LiSr3AuO6 (space group R-3c) by r²SCAN -> Pugh ratio (K/G) 1.84, P-wave velocity V_P 5.33 km s⁻¹, S-wave velocity V_S 2.99 km s⁻¹, average sound speed v_avg 3.33 km s⁻¹, characteristic Debye temperature Θ 414 K, theoretical minimum κ_L 1.1 W/m·K
tetragonal BaCu4TiO(PO4)4 (space group No. 129) by r²SCAN -> in-plane (ab) electron effective mass 4.4 m₀
monoclinic K4U3Si4O17 (space group No. 12) by r2SCAN+U -> average net Bader charge per K atom 0.90 e, average net Bader charge per U atom 2.84 e, average net Bader charge per Si atom 3.31 e, average net Bader charge per O atom -1.49 e
tetragonal ordered In3.75Ga0.25Bi (space group No. 123) by r2SCAN+rVV10 -> unscreened free-carrier plasma energy ħω_p 6.50 eV, lowest bulk plasmon energy 11.30 eV, −ε′/ε″ (633 nm) 1.2, total solar absorptance of an opaque surface 15 %, daylight transmittance of a 10 nm film 12 %, spectral extent of optical hyperbolicity 0.00 eV